Calculated properties

triclinic Ba4AsP11 (P1, No. 1) | r2SCAN meta-GGA | highest Γ-point phonon frequency of the simulation cell 460.2 cm^-1 | mixing energy relative to BaP3 and BaAs3 in the P21/c structure 1.845 meV atom⁻¹
tetragonal CoCs2ClF5 (I4mm, No. 107) | HSE06 hybrid DFT (remark: doubtful: the cells may be in different spin or electronic states, so their differences needn't come from the stated change) | highest Γ-point phonon frequency of the simulation cell 641.2 cm^-1
tetragonal NiAuSn4 intermetallic (P4/mmm, No. 123) | PET-OMat-S (machine-learned potential) | highest Γ-point phonon frequency of the simulation cell 146.6 cm^-1
monoclinic Li2NaI3Br6 (C2/m, No. 12) | AM05 | highest Γ-point phonon frequency of the simulation cell 238.3 cm^-1 | mixing energy relative to NaIBr2 and LiIBr2 in the R-3m structure 0.263 meV atom⁻¹
tetragonal SrCuAgTe2 (strontium copper silver telluride) (I-4m2, No. 119) | PBEsol+D3 | highest Γ-point phonon frequency of the simulation cell 170.8 cm^-1
monoclinic Y2HfZn3 intermetallic (C2/m, No. 12) | MACE-MPA-0 (machine-learned potential) | highest Γ-point phonon frequency of the simulation cell 160.2 cm^-1
monoclinic Mg6Zn3Cd intermetallic (Cm, No. 8) | PET-MAD-S 1.6 (machine-learned potential) | highest Γ-point phonon frequency of the simulation cell 301.2 cm^-1
orthorhombic Sn2SiGe (Imm2, No. 44) | r2SCAN meta-GGA | highest Γ-point phonon frequency of the simulation cell 362.9 cm^-1 | mixing energy relative to SnGe and SnSi in the P-6m2 structure 3.041 meV atom⁻¹
orthorhombic HfTiSe4 (hafnium titanium selenide) (Pmn2_1, No. 31) | PET-OMat-S (machine-learned potential) | highest Γ-point phonon frequency of the simulation cell 280.0 cm^-1
triclinic Rb2AsPS4 (P1, No. 1) | r2SCAN meta-GGA | highest Γ-point phonon frequency of the simulation cell 549.4 cm^-1 | mixing energy relative to RbAsS2 and RbPS2 in the Cc structure -1.996 meV atom⁻¹
monoclinic indium(II) telluride (Cm, No. 8) | HSE06+D3 | highest Γ-point phonon frequency of the simulation cell 207.0 cm^-1
rhombohedral SbP3 (R3, No. 146) | r²SCAN+D4 | highest Γ-point phonon frequency of the simulation cell 409.6 cm^-1
diamond cubic elemental lead | PET-MAD-S 1.6 (machine-learned potential) | highest Γ-point phonon frequency of the simulation cell 119.1 cm^-1
tetragonal V2MoMn intermetallic (P4/mmm, No. 123) | SevenNet-0 (machine-learned potential) | highest Γ-point phonon frequency of the simulation cell 250.7 cm^-1
orthorhombic Rb3FrTeSe (I2_12_12_1, No. 24) | DFT (PBEsol) | highest Γ-point phonon frequency of the simulation cell 97.15 cm^-1 | mixing energy relative to FrRb3Te2 and FrRb3Se2 in the P-4m2 structure 5.273 meV atom⁻¹
monoclinic CsSiH2 (C2, No. 5) | r2SCAN meta-GGA | highest Γ-point phonon frequency of the simulation cell 1936 cm^-1
Au3As (Pm-3m) | r²SCAN+D3(BJ) | highest Γ-point phonon frequency of the simulation cell 237.3 cm^-1
triclinic Ba4Si2Se3S5 (P1, No. 1) | r²SCAN+D3(BJ)-ATM | highest Γ-point phonon frequency of the simulation cell 532.3 cm^-1
CSbO3 (R-3m) | HSE06+D3 | highest Γ-point phonon frequency of the simulation cell 1560 cm^-1
rhombohedral nickel cyanamide (R-3m, No. 166), (0001)-plane biaxial strain: -4.5%, cell clamped out of plane | r2SCAN meta-GGA | highest Γ-point phonon frequency of the simulation cell 2193 cm^-1
monoclinic MnHgCl2 (manganese mercury chloride) (C2/m, No. 12), (010)-plane biaxial strain: +2.4%, cell clamped out of plane | SevenNet-0 (machine-learned potential) (remark: doubtful: it relaxed to a cell whose proportions differ from the given one's by over 8%) | highest Γ-point phonon frequency of the simulation cell 233.3 cm^-1 | strain energy per atom 2.223 meV atom⁻¹ | avg. in-plane stress (+ = tension) 0.421 GPa
orthorhombic Cd2MgSeTe2 (Imm2, No. 44) | r2SCAN meta-GGA | highest Γ-point phonon frequency of the simulation cell 265.6 cm^-1
cubic SnSi3Ge4 (P-43m, No. 215) | HSE06 hybrid DFT | highest Γ-point phonon frequency of the simulation cell 399.8 cm^-1 | mixing energy relative to SiGe and SnGe in the F-43m structure 41.48 meV atom⁻¹
rhombohedral CsKAuCl (cesium potassium gold chloride) (R3m, No. 160) | r²SCAN+D4 | highest Γ-point phonon frequency of the simulation cell 132.5 cm^-1